First-principles data

* triclinic NbS₃: r2SCAN+rVV10 formation enthalpy -0.95 eV/atom
* LiAg2GaF6 (space group Fm-3m): r2SCAN formation enthalpy -2.30 eV/atom
* Cs₃(NO₃)I₂ (space group P321): r2SCAN+rVV10 formation enthalpy -1.38 eV/atom
* Ni₃ZnN (space group Cmcm): r2SCAN formation enthalpy -0.08 eV/atom
* Ca₂NiIrN₂ (space group I4/mmm): r2SCAN+rVV10 formation enthalpy -0.78 eV/atom
* WI₄F₂ (space group I4/mmm), non-spin-polarized: rev-vdW-DF2 formation enthalpy -0.90 eV/atom
* CsCdAs (space group P213): PBE formation enthalpy -0.37 eV/atom
* Ta₃Ge₂ (space group P4/mbm): r2SCAN formation enthalpy -0.32 eV/atom
* Cs3In4Bi4 (space group I4/mmm): r2SCAN+rVV10 formation enthalpy -0.38 eV/atom
* YSe (space group P6₃/mmc): r2SCAN formation enthalpy -1.99 eV/atom
* RbAlO2 (space group Fd-3m): r2SCAN formation enthalpy -2.77 eV/atom
* HgCd(SeCN)₄ (space group I-4): r2SCAN formation enthalpy 0.24 eV/atom
* Li₃AgTe₂ (space group P-4m2): r2SCAN+rVV10 formation enthalpy -0.89 eV/atom
* SrAcAlGeO₆ (space group F-43m): HSE06 formation enthalpy -2.86 eV/atom
* Ca2N (space group R-3m): PBEsol formation enthalpy -0.84 eV/atom
* ScIBr (space group C2/m), non-spin-polarized: r2SCAN+rVV10 formation enthalpy -1.50 eV/atom
* GdCo₂B₆ (space group Immm): r2SCAN formation enthalpy -0.44 eV/atom
* Zn₂GaTaN₄ (space group I-4): r2SCAN formation enthalpy -0.67 eV/atom
* ZrSn (space group Fm-3m): r2SCAN+rVV10 formation enthalpy -0.45 eV/atom
* Ca₂BrF₂ (space group P4/nmm): optB86b-vdW formation enthalpy -3.10 eV/atom
* Tl2Sb2TeSe3 (space group Cm): r2SCAN formation enthalpy -0.35 eV/atom
* Pa₃Mo (space group Fm-3m): r2SCAN formation enthalpy 0.28 eV/atom
* NbWO₃Cl₄ (space group Cm): r2SCAN+rVV10 formation enthalpy -1.93 eV/atom
* SrIrPH (space group P3m1): r2SCAN+rVV10 formation enthalpy -0.78 eV/atom